crystal & symmetry & case & functional & remark & result \\
\hline
F atom loss from gaseous SiF$_3$(OSiH$_3$) to form SiF$_2$(OSiH$_3$) & - & - & r2SCAN-D4//ωB97X-D3(BJ) & not checked against measurements & 0 K bond dissociation energy 6.87 eV \\
Zn/Ta co-substituted wurtzite AlN with cation-site fractions of 4.17% Zn and 2.08% Ta & - & cell and ions relaxed to zero stress, single Al$_{45}$Zn$_2$TaN$_{48}$ SQS cell & LDA & - & longitudinal sound velocity v$_{33}$^D 10.20 km/s \\
amorphous In-Ga mixed oxide with a molar In-to-Ga ratio of 1:2 & - & O atom (neighbours Ga at 1.89 Å (which has 4 O), Ga at 1.95 Å (3 O), In at 2.16 Å (5 O), In at 2.28 Å (7 O); 3.01 Å from the defect) at an O vacancy holding one H (charge 0; as H on metal; the missing O was bonded to 2 Ga; nearest metals Ga at 1.6 Å, Ga at 1.9 Å, Ga at 2.6 Å, In at 3.2 Å and Ga at 3.5 Å) & HSE06 on r2SCAN geometries & a learned potential made the glass; it may ionize in a larger cell; this form is never the stable one in HSE06 & spin-up minus spin-down s-electron count in the atomic PAW sphere 0.008 electrons; p-orbital spin population in the atom's PAW sphere 0.030 electrons \\
single gas-phase pair of neutral Y and Mo atoms & - & lowest-energy electronic solution found, head-on encounter, energy as E$_{CM}$ & scalar-relativistic Hartree-Fock & not checked against measurements & minimum interatomic separation R$_{min}$ in a collision at 3 eV 2.086 Å; minimum interatomic separation R$_{min}$ in a collision at 10 eV 1.697 Å; minimum interatomic separation R$_{min}$ in a collision at 30 eV 1.431 Å; minimum interatomic separation R$_{min}$ in a collision at 100 eV 1.154 Å; minimum interatomic separation R$_{min}$ in a collision at 300 eV 0.912 Å; minimum interatomic separation R$_{min}$ in a collision at 1000 eV 0.658 Å \\
the gas-phase dissociation TiCl3(acac)⁻ → TiCl3 + acac⁻ & - & acac: acetylacetonato & ωB97M-V//ωB97X-D3(BJ) & not checked against measurements; far from the other functionals & D(0 K) 3.43 eV \\
regular Al-Sn bond near the interface of amorphous Al2O3 on SnO(001) & - & 0.7 Å into the SnO from interface 1, total charge 0, reaction: Al-Sn + H2 → Al-H + H-Sn & r2SCAN+rVV10 & one path at one site in one model; not checked against measurements & TS energy referenced to the separated reactants, neutral site and gas-phase H$_2$ 2.66 eV; E$_{FS}$ − E(site⁰) − E(H$_2$, gas) 2.44 eV \\
polar orthorhombic (Pca21) ZrO2 with Sc on 12.5% of the cation sites and Ta on 12.5% of the cation sites & - & stress-free, one quasi-random Zr24Sc4Ta4O64 cell & HSE06 & not checked against measurements & isotropic aggregate bulk modulus, (K$_V$ + K$_R$)/2 192 GPa; G$_H$ 106 GPa \\
wurtzite GaN with 33.3% In on the cation sublattice & - & Ga$_{32}$In$_{16}$N$_{48}$ SQS (one configuration), (0001) film strained biaxially by +2%, homogeneous +P to -P or reverse switching through the layered hexagonal structure & LDA & the same calculation in r2SCAN+rVV10 missed its lab check; real films switch at far lower fields & intrinsic coercive field from the maximum slope of the switching path, forward 34.0 MV/cm; E$_c$ (intrinsic, max. path slope, backward) 34.4 MV/cm \\
gaseous SiH3(NHtBu) & - & name: (tert-butylamino)silane & ωB97X-D3(BJ) & - & Si–H distance (center to ligand) 1.487 Å; Si–N interatomic distance 1.718 Å; smallest hydrogen–silicon–hydrogen angle 106 °; largest H–Si–H bond angle 109 °; minimum bond angle θ(H–Si–N) 106 °; maximum H-Si-N angle 114 ° \\
near-interface O interstitial in the o-HfO$_2$(100)/a-SiO$_2$ stack & - & 6.2 Å into the amorphous SiO2 from interface 2, bonded to 2 Si at charge 0, bonded to 2 Si at charge -2, Fermi level at the VBM of orthorhombic HfO2, against O2 molecules & HSE06 & one site in one model; its depth differs with its charge; not checked against measurements & formation energy of the defect with charge q = -2 7.62 eV \\
CH$_2$C(CH)CH adsorbed on Ru/Si-terminated CsCl-type RuSi(110) & - & - & rev-vdW-DF2 & this method missed its lab check & reaction energy of formation from gaseous CH$_4$ and gaseous H$_2$ 5.04 eV \\
Pca2₁ HfO$_2$ with 6.25% Ti on the cation sites & - & (001) film, -2% biaxial strain, Hf$_{30}$Ti$_2$O$_{64}$ SQS cell, single domain, axis 1 = long axis, axis 3 ∥ P (fluorite reference) & r2SCAN+rVV10 & not checked against measurements & piezoelectric tensor component e$_{33}$ -0.76 C/m2; piezoelectric tensor component e$_{31}$ -1.10 C/m2; piezoelectric tensor component e$_{32}$ -1.62 C/m2; piezoelectric tensor component e$_{15}$ -0.10 C/m2; piezoelectric tensor component e$_{24}$ 0.83 C/m2 \\
4H-silicon carbide & P6$_3$mc, no. 186 & substitutional Pt on the Si site (Pt$_{\mathrm{Si}}$), energetically preferred configuration in each charge state & HSE06 & not checked against measurements & change in defect formation energy at -1.5% volumetric strain under hydrostatic deformation, charge state -1, Fermi level at the VBM 170 meV; change in defect formation energy at +1.5% volumetric strain under hydrostatic deformation, charge state -1, Fermi level at the VBM -165 meV; change in defect formation energy at -2% biaxial strain in the (001) plane for charge state -1, with the Fermi level at the VBM 299 meV; change in defect formation energy at +2% biaxial strain in the (001) plane for charge state -1, with the Fermi level at the VBM -476 meV; E$_{form}$(ε = -1%) − E$_{form}$(ε = 0), uniaxial σ ∥ [100], q = -1, E$_F$ = E$_V$, lowest-energy orientation 6 meV; E$_{form}$(ε = +1%) − E$_{form}$(ε = 0), uniaxial σ ∥ [100], q = -1, E$_F$ = E$_V$, lowest-energy orientation -115 meV \\
hydrogen at the asymmetric Σ75 (3 $\bar{4}$ 0)/(2 $\bar{1}$1 10) grain boundary with 52.2° misorientation in body-centered cubic molybdenum & - & lowest-lying configuration found, 5.37 solute atoms nm⁻² & RPBE & not checked against measurements; a lower structure may exist & mean solute segregation energy relative to the most stable bulk Mo site (negative for binding) -0.80 eV \\
the gas-phase reaction Zr(NMe2)3(OiPr) → Zr(NMe2)3 + OiPr & - & - & a collision-limit estimate on ωB97M(2)//PBE0-D3(BJ) & not checked against measurements & log10 k$_∞$ (s⁻¹), upper bound, 200 °C -35.7; log10 k$_∞$ (s⁻¹), upper bound, 300 °C -26.1; log10 k$_∞$ (s⁻¹), upper bound, 400 °C -19.3 \\
surface reaction Al(CH$_3$CH(CH$_3$)O)Cl(ads) → AlCl(ads) + CH$_3$CH(CH$_3$)O(ads) on Al-terminated γ-TiAl(110) & - & - & r2SCAN+rVV10//rev-vdW-DF2 & the same calculation in rev-vdW-DF2 missed its lab check; the slab's lower magnetic state isn't used & E$_a$ from the adsorbed reactant 0.74 eV \\